crystal & symmetry & case & functional & remark & result & experiment \\
\hline
indium gallium telluride InGaTe₂ & R-3m & (11-20) face, 6.4 Å slab & PBE & - & density of states within about 0.2 eV of the Fermi level 0.304 states/eV per atom & - \\
fluorite-type AuIn₂ & - & (111) face, 15.1 Å slab & PBEsol & - & work function 4.1 eV & - \\
GaAlInP₂As & Cm & Ge_P (next to 2 Al and 2 Ga), substituted fraction x = 1/12 & PBEsol & - & computed widest gap near the Fermi level 0.909 eV; computed gap between filled and empty levels 0.000 eV & - \\
PtNiSi2 & Pmc21 & - & PBEsol & - & density of states within about 0.2 eV of the Fermi level 0.229 states/eV per atom & - \\
In₂CTe & R3m & - & PBE & without LO-TO splitting & highest zone-center phonon 481 cm-1 & - \\
α-cristobalite germania & - & (001) face, 11.0 Å slab & MACE-MPA-0 (machine-learned potential) & - & surface energy 1.3 J/m2 & - \\
gold & - & slab cut parallel to the (111) plane, ~7 Å thick & PBE & - & density of states within about 0.2 eV of the Fermi level 0.327 states/eV per atom & - \\
lead oxalate & P-1 & freestanding sheet, 1L & PBE & - & electron affinity 2.8 eV & - \\
In₃Ga₂As₃Sb₂ & R3m & (11-20) face, 4.4 Å slab & SCAN & - & electron affinity 3.8 eV & - \\
palladium nickel germanide PdNiGe & Pmn2₁ & - & PBEsol & - & volume 13 Å³/atom & - \\
Sn₂Ge₂Se₅S₃ & - & freestanding sheet & PBE+D3(BJ) & doubtful: it includes the strain energy of another functional's geometry & formation energy -0.2 eV/atom & - \\
Al8Te3Se3S2 & Pm & - & PBE+D3(BJ) & - & electron effective mass 0.60 m_e & - \\
zirconium tin telluride ZrSnTe & P4/nmm & (100) face, 4.1 Å slab & MACE-MPA-0 (machine-learned potential) & - & surface energy 0.5 J/m2 & - \\
InGa2P3 & Imm2 & (100) surface, 7.9 Å film & HSE06@PBE & - & computed band gap 2.0 eV & - \\
Ca2SeTe & R3m & Br substituting for Se, 25% Br & HSEsol & - & computed gap between filled and empty levels 0.000 eV & - \\
mercury zinc sulfide HgZnS₂ & R3m & Cu_Zn, substituted fraction x = 1/7 & r2SCAN & - & lattice constant a 3.955 Å; lattice constant c 19.87 Å; mean distance from the doped site to its 4 nearest neighbours 2.326 Å; change in volume per atom -1.087 % & - \\
Al₂Cu intermetallic & P-3m1 & neutral V_Al, biaxial ε∥ = +2% in (0001) ({111} in cubic indices), 27 atoms/cell, Al-rich chemical potentials & PBE & doubtful: it includes the strain energy of another functional's geometry & formation energy 1.3 eV & - \\
rock-salt rubidium fluoride & - & (001) face, 8.4 Å slab & PBEsol & - & surface energy 0.2 J/m2 & - \\
germanium diselenide & Fdd2 & (010) face, 21.6 Å slab & TPSS & - & electron affinity 4.3 eV & - \\
Hg₂Zn₃S₄Se & R3m & - & PET-OMAD-S (machine-learned potential) & without LO-TO splitting & highest zone-center phonon 330 cm-1 & - \\
tantalum zirconium nitride Ta₂ZrN₃ & P-62m & (10-10) face, 13.7 Å slab & PBE & - & mean distance to the nearest neighbour 2.101 Å; distance between the film's outermost nuclei 13.02 Å; shortest distance between two atoms 1.933 Å & - \\
magnesium oxide & Fm-3m & (110) face, 6.0 Å slab & r2SCAN+D4 & - & computed band gap 2.6 eV & bulk MgO (Fm-3m): band gap 7.8 eV (direct) \\
Hf₂SSe₂Te & P3m1 & As_Te, substituted fraction x = 1/4 & r2SCAN & doubtful: the average over energy may be far from the value at the Fermi level itself, and can even change the other way & density of states within about 0.4 eV of the Fermi level 0.130 states/eV per atom & - \\
WCoIr & Imma & - & PBEsol & - & density 17.93 g/cm³; mean distance to the nearest neighbour 2.515 Å; lattice constant a 4.672 Å; lattice constant b 5.083 Å; lattice constant c 6.786 Å; mean distance from Co to its 6 nearest neighbours 2.392 Å & - \\